When interstitial O in diamond-cubic Ge (at the measured lattice, charge 0, C1 but nearly C2 symmetry, local vibrational mode: the 2nd highest of 2) is calculated with r2SCAN, the harm. freq. is 430 cm-1, the harmonic wavenumber for a supercell of 64 lattice sites with single-k-point sampling is 428 cm-1 and the harmonic LVM frequency with the defect's ¹⁶O replaced by ¹⁸O is 417 cm-1.

We ran ωB97M-V/SMD//B3LYP-D4 on the aqueous cleavage of the Si-C bond of Si(OH)3-CH=CH2 (a cluster model of a low-k film, as made or after a plasma) by HF (3 further explicit waters, etchant at 1 mol/L, associative path) (remark: this method missed its lab check) and found that its free energy of the pre-reaction complex with respect to the isolated reactants at 25 °C is 21.0 kJ/mol, its Gibbs free energy of the first transition state (Si-F bond formation and H transfer) relative to the separated reactants at 25 °C is 60.6 kJ/mol, its Gibbs free energy of the intermediate (adduct) relative to the separated reactants at 25 °C is 57.4 kJ/mol, its ΔG_TS2 relative to the free reactants (Si-C breaking with H transfer, T = 25 °C) is 135.8 kJ/mol and its ΔG(separated reactants → product complex) at 25 °C is -97.9 kJ/mol.

We ran rev-vdW-DF2//r2SCAN+rVV10 on the etch step (*Si)GeCl3 + HCl(g) → *SiH + GeCl4(g) (HCl breaking the last Ge-Si back bond) on Si(111), with one H on each top Si atom (1.15 nm² cell) (remark: r2SCAN+rVV10 missed its lab check on barriers) and found that its E_act (adsorbed reactants → TS) is 2.28 eV, its E_TS (relative to separated reactants) is 2.04 eV, its reverse activation barrier with respect to the adsorbed final state is 2.05 eV and its overall reaction barrier, taken as the greatest climb from any state to a later one on the energy profile including desorption is 2.28 eV.

When an unsupported (100) nanosheet comprising 6 cationic layers of orthorhombic Pca21-HfO2 (P ∥ c, 1 NH3(ads) per face, 25 Å² cell) is calculated with r2SCAN+rVV10 (remark: not checked against measurements; sensitive to the arrangement of H; the k-mesh can miss a band edge), the ionization energy (IE) on the side with the higher vacuum energy is 5.96 eV, the ionization energy (IE) on the side with the lower vacuum energy is 4.73 eV, the E_vac − E_CBM at the surface with the higher vacuum level is 1.86 eV, the EA (lower-vacuum-level face) is 0.63 eV and the computed bandgap (counting any surface states) is 4.10 eV.